Q: What does scalar-relativistic PBE0 give for a two-atom system of uncharged Se and Sb in free space (head-on impact, CM-frame energies, lowest electronic state obtained) (remark: not checked against measurements)?
A: The distance of closest approach r$_{0}$ at E = 1 eV is 1.874 Å, the distance of closest approach r$_{0}$ at E = 3 eV is 1.806 Å, the distance of closest approach r$_{0}$ at E = 10 eV is 1.654 Å, the distance of closest approach r$_{0}$ at E = 30 eV is 1.442 Å, the distance of closest approach r$_{0}$ at E = 100 eV is 1.159 Å and the distance of closest approach r$_{0}$ at E = 300 eV is 0.913 Å.